First-principles data

## MnFeCo4 [P3m1]
r2SCAN results
G-modulus: 107 GPa
Young's modulus E: 269 GPa

## La₃Mg₂P₂S₂ [R3̄m]
r2SCAN+rVV10 results
G-modulus: 47 GPa
Young's modulus E: 119 GPa

## Ba3TiO5 [Amm2]
r2SCAN results
G-modulus: 46 GPa
Young's modulus E: 119 GPa

## Ba3Si4H2 [C2/c]
r2SCAN results
G-modulus: 19 GPa
Young's modulus E: 47 GPa

## LiAlGe₂Si₅As₂ [C2/m]
r2SCAN results
G-modulus: 36 GPa
Young's modulus E: 90 GPa

## BaSr₂TiO₅ [P4/ncc]
r2SCAN results
G-modulus: 49 GPa
Young's modulus E: 121 GPa

## NaBi₃Se₅ [C2/m]
r2SCAN+rVV10 results
G-modulus: 19 GPa
Young's modulus E: 49 GPa

## Ag₂AuGe₂Si₃P₆ [I4̄2m]
r2SCAN results
G-modulus: 46 GPa
Young's modulus E: 116 GPa

## Zn2SiSe4 [I-42m]
r2SCAN+rVV10 results
G-modulus: 25 GPa
Young's modulus E: 64 GPa

## HfWRe₂N₆ [C222₁]
r2SCAN results
G-modulus: 168 GPa
Young's modulus E: 413 GPa

## BiTe [P3̄m1]
r2SCAN+D4 results
G-modulus: 18 GPa
Young's modulus E: 44 GPa

## Ti2NbO [Cmmm]
r2SCAN+rVV10 results
G-modulus: 83 GPa
Young's modulus E: 217 GPa

## Rb₄Cd₇In₃Sb₁₃ [R3m]
r2SCAN+rVV10 results
G-modulus: 21 GPa
Young's modulus E: 53 GPa

## half-Heusler ZrNiSn
r2SCAN results
G-modulus: 81 GPa
Young's modulus E: 202 GPa
measured: shear modulus 85 GPa (half-Heusler, isotropic polycrystal, printed as c44, RUS), Young's modulus 187.7 GPa (half-Heusler, polycrystal, RUS)

## CaWB4 [Pbam]
r2SCAN results
G-modulus: 180 GPa
Young's modulus E: 418 GPa

## Mn₇FeO₁₆(NO₂) [P1]
r2SCAN+U results
G-modulus: 54 GPa
Young's modulus E: 144 GPa